Simulation summary

| Crystal | Symmetry | System | Method | Remark | Result |
|---|---|---|---|---|---|
| clean 2×1 Si(001) with all top-layer sites occupied by antimony | - | reaction Si (adatom) + Sb (top layer) → Si (top layer) + Sb (adatom) (an adatom's exchange into the top layer), lateral cell area of 2.36 nm² | RPBE//r2SCAN+rVV10 | not checked against measurements | Ea 0.55 eV; activation energy of the reverse reaction 0.95 eV |
| Cu(111) with one Cu atom 4.1 Å below the surface replaced by F | - | - | RPBE on rescaled rev-vdW-DF2 geometries | the same calculation in rev-vdW-DF2 missed its lab check on pure metals | incorporation energy of F in place of Cu (F supplied by gaseous HF minus ½ H2, displaced atom going to crystalline Cu) 2.05 eV |
| clean (001) surface of silicon with 2×1 periodicity | - | reaction SiH4(g) → SiH3* + H* (dissociative adsorption) at the two atoms of one dimer (bare Ge and bare Ge), lateral cell area of 2.36 nm² | transition-state theory on HSE06-D3(BJ)//r2SCAN+rVV10 | r2SCAN+rVV10 missed its lab check on barriers | log10 r (r in s⁻¹ per free site), from the gas phase at 1 Torr and 400 °C 1.8; log10 r (r in s⁻¹ per free site), from the gas phase at 1 Torr and 600 °C 2.2; log10 r (r in s⁻¹ per free site), from the gas phase at 1 Torr and 800 °C 2.5; log10 r (r in s⁻¹ per free site), from the gas phase at 1 Torr and 1000 °C 2.7; log10(k/s⁻¹) from the adsorbed state at 400 °C 7.6; log10(k/s⁻¹) from the adsorbed state at 600 °C 8.7 |
| SF6 adsorbed on Cl-terminated Si(100)-(2×1) with one Cl per dimer atom | - | adsorbed as the whole molecule, 0.85 per square nanometre | rev-vdW-DF2//r2SCAN+rVV10 | not checked against measurements | E_ads (negative for stable adsorption) -0.14 eV |
| gaseous Zr(NMe2)4(PMe3) | - | - | PBE0-D3(BJ) | - | magnitude of the dipole moment 3.66 D; energy of the highest occupied molecular orbital -5.10 eV; calculated frontier orbital energy gap 4.73 eV; ZPE 1150.6 kJ/mol; S°_298 762 J/(mol K); harmonic wavenumber of the strongest infrared band 2947 1/cm |
| L12 Sn3La | - | at the r2SCAN equilibrium geometry | PBEsol + Boltzmann transport with a constant mean free path | the same calculation in r2SCAN missed its lab check | normal Hall coefficient at 295 K (low field, negative for n-type conduction) -0.270 ×10⁻¹⁰ m³/C |
| bare TiN(100) | - | reaction MoCl5 → MoCl5* (between the inhibitors) at a full inhibitor layer of 1-hexyne (bound by BuCCH → C6H9* + ½ H2; 5.6 per nm²), 1.78 nm² cell, gas at 10 Pa | transition-state theory on rev-vdW-DF2//r2SCAN+rVV10 | not checked against measurements; from a constrained structure, not a true saddle; the adsorbed precursor is ionized, so this holds only at about one per cell; the inhibitors move aside, over an unknown barrier; the top may be a constrained point on the way into the layer; with estimated vibrations | lg(k/s⁻¹) for the reaction starting from the adsorbed state, 400 °C 2.8 |
| wurtzite GaN | P63mc | Co on Ga's site, charge 0, spin 2, about Cs symmetry, nucleus: Ga with 4 N at 1.94 to 1.96 Å, 3.16 Å from the atom with the most spin | r2SCAN on HSE06 geometries | - | CQ(⁶⁹Ga) 6.01 MHz; net spin within the atom's Voronoi cell 0.011 electrons |
| freestanding (001)-oriented ZrO2 thin film 6 cation layers thick, cut from the ferroelectric orthorhombic Pca2_1 phase | - | polar axis: c, cell: 1x2 (53 Å²), adsorbates: OH⁻ (positive face) and H⁺ (negative face), pairs per cell: 3 | PBEsol on r2SCAN+rVV10 geometries | not checked against measurements; includes the effect of the field from its faces' net charge | slab energy in excess of the bulk crystal and free H2O at 0 K, divided by the total area of both surfaces 0.722 J/m2; total energy referenced to the bulk monoclinic (P21/c) crystal and isolated H2O molecules at T = 0 K 252.8 meV per cation |
| ZnO | - | Na_Zn defect | DD-RSH-CAM | a lower state may be missing; a further charge may be stable; this method missed its lab check | highest stable defect charge state 1 e; minimum stable charge state -1 e |
| amorphous In-Zn-O with In:Zn = 1:2 | - | Zn atom (bonded to 4 O; 2.52 Å from the defect) at interstitial H (charge -1; as a hydroxyl; nearest metals Zn at 2.4 Å, Zn at 2.5 Å, In at 2.6 Å, In at 2.6 Å and In at 2.8 Å) | HSE06 on r2SCAN geometries | such values missed their lab check; a learned potential made the glass; it may ionize in a larger cell; metals trap two of the electrons, and in HSE06 such forms are almost never as stable as charge +1; includes a lasting rearrangement of the glass; the sign means little, as η is near 1 | ⁶⁷Zn C_Q 13.2 MHz |
| gas-phase reaction PbH → Pb + H | - | - | a collision-limit estimate on r2SCAN-D4//PBE0-D3(BJ) | not checked against measurements; spin-orbit coupling is treated only roughly | maximum possible log10 k∞ at 200 °C, k∞ in s⁻¹ -5.5; maximum possible log10 k∞ at 300 °C, k∞ in s⁻¹ -2.0; maximum possible log10 k∞ at 400 °C, k∞ in s⁻¹ 0.4 |
| (0001) hexagonal MoS2 surface | P6_3/mmc, hexagonal | 2H polytype, 24.9 Å slab, relaxed in the 1×1 cell, cut between atomic planes 3.10 Å apart, with S outermost on both sides, for the Mo atom 1.56 Å below the outermost atom | r2SCAN+rVV10 | - | z − z_bulk (z along the outward surface normal) 0.00 Å; in-plane shift Δr∥ from the bulk lattice site 0.00 Å; Bader charge 1.29 e; nearest Mo–S separation 2.404 Å |
| gas-phase dissociation SnMe2I2 → SnMeI2 + CH3 | - | - | PBE0-D3(BJ)//ωB97X-D3(BJ) | not checked against measurements | BDE at 0 K 2.68 eV |
| amorphous mixed oxide of indium, gallium and zinc in the atomic proportions 3:1:2 | - | O atom (bonded to 1 In, 1 Ga and 1 Zn; 2.50 Å from the defect) at interstitial H (charge +1; as a hydroxyl; nearest metals Zn at 2.2 Å, Ga at 2.5 Å, In at 2.6 Å, In at 2.9 Å and In at 2.9 Å) | DFT (r2SCAN) | not checked against measurements; a learned potential made the glass; without the cell's charged background, about 0.2 eV higher per unit of positive charge; with the core hole its sign may differ | O 1s binding energy shift without final-state effects, relative to the O average in the defect-free film -0.31 eV; O 1s binding energy shift in the initial-state approximation, relative to the same atom without the defect -0.02 eV |
| RuAl(110) (clean surface) | - | C atom (bonded to 2 H, N and C; C-N 1.43 Å, C-C 1.51 Å) of intact adsorbed SiH3(NEt2), θ = 1.00 nm⁻² | r2SCAN+rVV10 | at best metastable, as a reacted form is lower | distance from C to its nearest bonded H neighbour 1.09 Å; longest C–H bond 1.17 Å; vertical distance above the highest heavy atom of the adsorbate-free surface 3.1 Å |